band alignment in G0W0 (on r2SCAN's bands) gives double perovskite ReBa2LiO6(111) surface [Fm-3m, No. 225] an IP (G0W0, most stable surface) of 5.69 eV and an electron affinity from one-shot GW of 2.04 eV.
r2SCAN+rVV10 gives BeTlAsS3(001) surface [Cmce, No. 64] an ionization energy (IE) calculated with a semilocal XC functional of 4.89 eV and an electron affinity χ from a semilocal functional of 3.14 eV.
r²SCAN gives Al4Th [I4/mmm, No. 139] a formation enthalpy of -0.3 eV atom⁻¹.
r²SCAN predicts that pyrochlore Sc2Si2O7 has a density ρ of 4.28 g/cc, an energy above the lowest-energy combination of other phases of 68 meV per atom and a cohesive energy per atom of 6.76 eV atom⁻¹. Experimentally, it has a density of 4.28 g/cm³ (pyrochlore).